Within DFT (PBE), LaAuSb2 (#129) is found to have a density of states within about 0.2 eV of the Fermi energy of 0.297 states/eV per atom.
Within PET-MAD-S 1.6 (machine-learned potential), NbW2Mo3 (#35) ((010) biaxial strain, ε = +1.5%) is found to have a volume of 16.5 Å³/atom.